cubic CdTe (at 1 GPa) was studied in r²SCAN, where its shear modulus (Hill average) equals 13.77 GPa, its Young's modulus (Hill average) equals 37.47 GPa, its elastic constant C11 equals 55.40 GPa, its elastic constant C12 equals 39.33 GPa and its elastic constant C44 equals 19.76 GPa. In experiments on CdTe (F-43m) at ambient pressure, the shear modulus is 14.2 GPa and the C11 is 53.3 GPa (single crystal, 293 K, ultrasonic). In experiments on CdTe (cubic, F-43m) at ambient pressure, the C44 is 19.9 GPa (single crystal). In experiments on CdTe (zinc blende, F-43m) at ambient pressure, the C12 is 37.4 GPa (298 K). In experiments on CdTe (zincblende, F-43m) at ambient pressure, the Young's modulus is 37 GPa.

Within GGA-PBEsol, BAlN2 (space group R3m) is found to have a shear modulus (Hill average) of 144.7 GPa, a Young's modulus (Hill average) of 365.3 GPa, an elastic constant C11 of 451.2 GPa, an elastic constant C12 of 174.9 GPa and an elastic constant C13 of 95.96 GPa.

NiCu2Pt (space group #123) was studied in PET-OMat-S (machine-learned potential), where its shear modulus (Hill average) equals 63.54 GPa, its Young's modulus (Hill average) equals 170.6 GPa, its elastic constant C11 equals 228.3 GPa, its elastic constant C12 equals 157.5 GPa, its elastic constant C13 equals 156.2 GPa and its elastic constant C33 equals 224.3 GPa.

Within PET-OMat-S+D3(BJ) (machine-learned potential), Ga5Al3TeSe7 (space group P3m1) is found to have a shear modulus (Hill average) of 16.25 GPa, a Young's modulus (Hill average) of 41.18 GPa, an elastic constant C11 of 86.69 GPa, an elastic constant C12 of 24.94 GPa, an elastic constant C13 of 10.93 GPa and an elastic constant C33 of 32.97 GPa.

Within PET-OMat-S (machine-learned potential), Ga7NP3Sb3 (space group #160) is found to have a shear modulus (Hill average) of 17.13 GPa, a Young's modulus (Hill average) of 46.67 GPa, an elastic constant C11 of 72.79 GPa, an elastic constant C12 of 57.83 GPa, an elastic constant C13 of 32.35 GPa and an elastic constant C33 of 120.2 GPa.

Within GGA-PBEsol, KAgTe (space group #187) is found to have a shear modulus (Hill average) of 14.65 GPa, a Young's modulus (Hill average) of 37.37 GPa, an elastic constant C11 of 79.41 GPa, an elastic constant C12 of 38.59 GPa and an elastic constant C13 of 7.87 GPa.

MnCr2CuN (space group #123) was studied in MACE-MPA-0 (machine-learned potential), where its shear modulus (Hill average) equals 93.76 GPa, its Young's modulus (Hill average) equals 238.0 GPa, its elastic constant C11 equals 395.7 GPa, its elastic constant C12 equals 119.7 GPa, its elastic constant C13 equals 95.44 GPa and its elastic constant C33 equals 211.2 GPa.

GeBiTe3 (space group #148) was studied in PBEsol+D3(BJ), where its shear modulus (Hill average) equals 21.49 GPa, its Young's modulus (Hill average) equals 54.53 GPa, its elastic constant C11 equals 73.17 GPa, its elastic constant C12 equals 21.94 GPa, its elastic constant C13 equals 28.32 GPa and its elastic constant C33 equals 52.73 GPa.

Within PET-OMAD-S (machine-learned potential), Hf2NbC2N (space group #107) is found to have a shear modulus (Hill average) of 164.3 GPa, a Young's modulus (Hill average) of 404.6 GPa, an elastic constant C11 of 476.2 GPa, an elastic constant C12 of 197.4 GPa, an elastic constant C13 of 94.94 GPa and an elastic constant C33 of 530.1 GPa.

MgMn5SSe5 (space group #8) was studied in SevenNet-0 (machine-learned potential) (remark: not the ground state), where its shear modulus (Hill average) equals 31.26 GPa, its Young's modulus (Hill average) equals 80.60 GPa, its Poisson's ratio (Hill average) equals 0.289, its longitudinal speed of sound in a polycrystal equals 4.572 km/s, its transverse speed of sound in a polycrystal equals 2.490 km/s and its elastic Debye temperature equals 305.1 K.

Within MACE-MPA-0 (machine-learned potential), SrNiAuZn2 (space group Cmcm) is found to have a shear modulus (Hill average) of 20.36 GPa, a Young's modulus (Hill average) of 55.11 GPa, a highest zone-centre vibration of the computed cell of 189.9 cm⁻¹, an energy of mixing from SrAu2Zn2 and SrNi2Zn2 in the I4/mmm structure of -17.95 meV/atom, a Poisson's ratio (Hill average) of 0.353 and a longitudinal speed of sound in a polycrystal of 3.385 km/s.

Within SevenNet-0 (machine-learned potential), Ba4Au (space group #221) is found to have a shear modulus (Hill average) of 6.53 GPa, a Young's modulus (Hill average) of 17.74 GPa, an elastic constant C11 of 31.46 GPa, an elastic constant C12 of 15.78 GPa, an elastic constant C44 of 5.77 GPa and a Poisson's ratio (Hill average) of 0.359.